Calculated properties

[r2SCAN meta-GGA] low-density amorphous InGaZnO4 (4.75 g/cm³), O atom (bonded to 1 In and 3 Zn; 3.64 Å from the defect) at interstitial H (charge +1; as a hydroxyl; nearest metals Ga at 2.4 Å, Zn at 2.6 Å, In at 2.7 Å, Ga at 3.2 Å and Zn at 3.3 Å) (remark: such values missed their lab check; a learned potential made the glass; includes a lasting rearrangement of the glass): quadrupole coupling C_Q of ¹⁷O = -2.90 MHz, field-gradient asymmetry η = 0.58
[r2SCAN meta-GGA] amorphous In-Zn oxide (In:Zn = 5:1), O atom (bonded to 3 In at 2.07 to 2.20 Å), defect-free, quenched sample 7 (remark: such values missed their lab check; a learned potential made the glass; the sign means little, as η is near 1): quadrupole coupling C_Q of ¹⁷O = 3.28 MHz, field-gradient asymmetry η = 0.95
[r2SCAN meta-GGA] amorphous oxide of In and Ga in the atomic ratio 2:1, O atom (bonded to 2 In and 2 Ga at 1.91 to 2.32 Å), defect-free, quenched sample 7 (remark: such values missed their lab check; a learned potential made the glass): quadrupole coupling C_Q of ¹⁷O = 2.70 MHz, field-gradient asymmetry η = 0.61
[r2SCAN meta-GGA] amorphous oxide of Ga and Zn in the atomic ratio 2:1, O atom (bonded to 2 Ga and 1 Zn; 2.94 Å from the defect) at interstitial H (charge -1; as a hydroxyl; nearest metals Ga at 2.5 Å, Zn at 2.5 Å, Zn at 2.5 Å, Zn at 2.6 Å and Ga at 2.7 Å) (remark: such values missed their lab check; a learned potential made the glass; metals trap two of the electrons; includes a lasting rearrangement of the glass): quadrupole coupling C_Q of ¹⁷O = 5.47 MHz, field-gradient asymmetry η = 0.74